First-principles data

Within r2SCAN+rVV10, wurtzite GaN alloyed with Be and Ge at 25% and 25% of the cation sites, respectively (zero external stress, single Ga24Be12Ge12N48 SQS cell, lowest-lying free (unconstrained) switching path found, 48-f.u. cell) (remark: not checked against measurements) is found to have an energy barrier for polarization reversal of 102.3 meV per formula unit. Within harmonic transition-state theory on optB88-vdW//rev-vdW-DF2, chlorine transfer to the surface (SiH2Cl2* → SiH2Cl* + Cl*) on Si-terminated C54-TiSi2(111) with an initial I adatom density of 5.9 nm⁻² (supercell area of 1.36 nm²) (remark: the same calculation in rev-vdW-DF2 missed its lab check on clean surfaces' barriers; the surface itself rearranges; the layer rearranges into a lower form than its reference; the layer has a lower arrangement that the search missed; counts from the reactant's rearranged layer; the saddle is mainly another motion than the bond's breaking) is found to have a log10 kf(200 °C) in s⁻¹ of -3.8, a log10 kf(300 °C) in s⁻¹ of -1.2 and a log10 kf(400 °C) in s⁻¹ of 0.6. Within PBEsol ΔSCF on r2SCAN+rVV10 geometries, an N atom (in C2H6N; bonded to 2 C, and to 2 Ti of the surface) of the adsorbed product of the step Hf(NMe2)3* → Hf(NMe2)2* + NMe2* (earlier: Hf(NMe2)4 dissociates at its bond to NMe2) on bare TiN(100) surface (coverage = 0.86/nm2) (remark: its lab check passed, but had no case like this; the program warned about the relaxation's electronic state; the product may have lower forms) is found to have a N 1s binding energy (referenced to the Fermi level, calibrated to one measured line) of 397.97 eV and a ΔEB(N 1s) relative to the substrate line of 0.53 eV. Within RPBE on rescaled r2SCAN geometries, the Ge-C pair (Ge on Si's site and C off-centre on a vacant Ni site) in NiSi (Pnma) (MnP type structure, 96-site supercell, 3.41 Å apart, on lattice sites 3.93 Å apart, sharing 1 host neighbour, C beside 4 Si and 1 Ni) (remark: not checked against measurements; may include binding to the vacancy beside C) is found to have an E_bind (> 0 attractive, < 0 repulsive) of 0.026 eV. Within PBEsol ΔSCF on r2SCAN+rVV10 geometries, an O atom (in C2H6GaO3; bonded to O and Ga, and to Ga of the surface) of the adsorbed product of the step O-GaMe2* + O3 → O-GaMe(OOOMe)* (earlier: GaMe3 binds at O-H and loses Me as CH4) on hydroxylated β-Ga2O3(010) surface with 5.8 terminal and 5.8 bridging OH groups per nm² (coverage = 0.73/nm2) (remark: not checked against measurements; the product may have lower forms) is found to have an O 1s binding energy shift relative to O bonded to O in gas-phase O3 of -4.40 eV. An O atom (bonded to 1 In and 2 Ga; 3.04 Å from the defect) (the higher in coupling of 2 such) at an O vacancy holding one H (charge -1; as H on metal; the missing O was bonded to 1 In and 2 Ga; nearest metals Ga at 1.4 Å, Ga at 1.6 Å, In at 2.4 Å, Ga at 2.8 Å and Ga at 3.4 Å) in amorphous indium gallium oxide with an atomic In:Ga ratio of 1:5 was studied in r²SCAN (remark: such values missed their lab check; a learned potential made the glass; metals trap two of the electrons, and in HSE06 such forms are almost never as stable as charge +1), where its ¹⁷O QCC (C_Q) equals 5.96 MHz and its asymmetry parameter of the nuclear quadrupole interaction equals 0.58. the NH3-promoted aqueous hydrolysis of the Si-Si bond of Si(SiH3)2F-SiH3 (Si cluster model) (microsolvated by 3 extra waters, 1 mol/L etchant, associative route) was studied in ωB97M-V/C-PCM//B3LYP-D4 (remark: this method missed its lab check), where its Gibbs free energy of the reactant complex relative to the separated reactants at 25 °C equals 22.8 kJ/mol, its first transition-state free energy with respect to infinitely separated reactants (silicon–oxygen bond formation and hydrogen transfer, 25 °C) equals 33.1 kJ/mol, its ΔG for forming the first intermediate, an adduct, from the separate reactants at 25 °C equals 25.0 kJ/mol, its free energy of the second transition state (Si–Si bond breaking) with respect to the isolated reactants at 25 °C equals 50.3 kJ/mol, its ΔG(IM2) relative to isolated reactants (bond cleaved, new group on central atom, T = 25 °C) equals 48.3 kJ/mol and its ΔG of the product complex vs. separated reactants (25 °C) equals -73.6 kJ/mol. Within r2SCAN+rVV10, a free-standing (110) film of 6 cation layers cut from rutile (P42/mnm) TiO2 (2×1 cell, bare, doped with 1 Zn for Ti and 1 O vacancy per 38 Å² cell, dopants in the middle layers) (remark: not checked against measurements) is found to have a solution energy (taking up wurtzite ZnO and giving off rutile TiO2) of 1.673 eV per Zn and an absolute difference in vacuum-level step between the doped and undoped films of 0.31 eV. An O atom (neighbours Zn at 1.93 Å (which has 3 O), Zn at 2.01 Å (5 O), In at 2.03 Å (4 O); 2.36 Å from the defect) at an O vacancy with one H 3.3 Å away (charge 0; as H on metal; the missing O was bonded to 4 Zn; the metals nearest to the vacant site are In at 1.8 Å, Zn at 2.0 Å, Zn at 2.1 Å, In at 2.5 Å and Zn at 3.4 Å) in amorphous indium zinc oxide with an atomic In:Zn ratio of 1:5 was studied in HSE06 on r2SCAN geometries (remark: not checked against measurements; a learned potential made the glass; it may ionize in a larger cell; this form is never the stable one in HSE06), where its A_iso(¹⁷O) equals -13.5 MHz, its ¹⁷O hyperfine coupling Axx (smallest-magnitude principal value) equals 1.6 MHz, its ¹⁷O hyperfine coupling Ayy (intermediate-magnitude principal value) equals 1.8 MHz and its largest-magnitude principal value of the ¹⁷O hyperfine tensor equals -44.0 MHz. Within r2SCAN+rVV10, an O atom (bonded to C, and to In of the surface) of intact adsorbed acetic acid on clean bixbyite In2O3(111) surface (coverage = 0.56/nm2) (remark: at best metastable, as a reacted form is lower) is found to have an oxygen–carbon bond length of 1.36 Å, an oxygen–indium bond distance to the surface of 2.09 Å and a perpendicular height above the outermost heavy atom of the adsorbate-free substrate of 0.9 Å. Within G0W0@ωB97X-D3(BJ)//ωB97X-D3(BJ), gaseous SnMe3(dmp) (name: (3-dimethylaminopropyl)trimethyltin) (remark: not checked against measurements) is found to have a binding energy of occupied level 20, counted from the highest, with levels of like energy grouped of 28.6 eV. a capacitor at V = 0 (film: wurtzite Al0.67Sc0.33N (0001), both electrodes: TiN (111) with Ti termination) (8 cation planes thick, ordered alloy with zigzag chains of the rarer cation, rock-salt TiN strained to fit the film, abrupt single-domain model, polarized from bottom to top, with one added H atom in the layer of cation plane 7 from the bottom, one per 55 Å², neutral cell) was studied in PBEsol with a finer k-mesh on r2SCAN+rVV10 geometries (remark: not checked against measurements; the electrode is strained by up to 5.6%), where its formation energy of the added H, relative to H2 at 0 K, uncorrected equals 0.65 eV.